Within rev-vdW-DF2//r2SCAN+rVV10, the reaction O-AlMeCl* + NH2 → O-AlCl(CH2)* + NH3 (hydrogen abstraction by a radical; following O-H* + AlMe2Cl → O-AlMeCl* + CH4; the grafted Al is bonded to one O and one OH of the surface) on (101) surface of α-cristobalite SiO2 with 4.9 Q³ silanols per nm² (periodic cell with a 1.63 nm² cross section) (remark: not checked against measurements; a lower path may exist; depends by tenths of an eV on whether the radical is hydrogen-bonded; depends on whether the radical takes a hydrogen bond) is found to have an activation energy Ea measured from the adsorbed state of 0.13 eV, an energy of the transition state with respect to the infinitely separated reactants of 0.03 eV and a ΔE‡_rev (adsorbed products → TS) of 0.49 eV.
An Al atom (bonded to O and 2 C, and to F of the surface) of intact adsorbed AlMe2(OiPr) on fluorinated monoclinic HfO2(-111), with 18.3 F per nm² (coverage 0.76 per nm²) was studied in r2SCAN+rVV10 (remark: the surface is metastable, as it has a lower form; a bond of the surface opens), where its d_Al-O equals 1.93 Å, its Al-C bond length (min) equals 1.94 Å, its longest Al–C bond length equals 1.95 Å, its Al–F bond length to the surface equals 1.83 Å and its vertical offset Δz from the highest non-H atom of the pre-adsorption surface equals 1.3 Å.